{"compound": "reaction Ru(dmbd)(CO)3* → Ru(CO)3* + dmbd* on Ru(10-11)", "system": "dmbd: 2,3-dimethylbutadiene", "method": "optB88-vdW//rev-vdW-DF2", "remark": "this method puts whole depositions too far uphill; a ligand is bound by another atom than usual", "reaction energy (each species adsorbed separately) [eV]": -0.35}
{"compound": "reaction MoCp2* → Mo(cyclo[CCHCHCHCH])(Cp)* + H* on Mo(110)", "method": "optB88-vdW//rev-vdW-DF2", "remark": "this method puts whole depositions too far uphill", "reaction energy (each species adsorbed separately) [eV]": -0.65}